First-principles data

[PBEsol] HfZrCSe [No. 160] (remark: doubtful): electron-phonon resistivity at 300 K = 31.1 μΩ·cm